DFT results

Q: What does BLYP give for a Bi_Te center in RuSeTe in P2₁/c, no. 14 (1 out of 8)?
A: The computed highest occupied to lowest unoccupied eigenvalue gap is 0.000 eV.

Task: estimate the r2SCAN meta-GGA result for Cs₃K₂AuAs₂ (cesium potassium gold arsenide) in R3̄m, no. 166.
Answer: m_e* 0.24 mₑ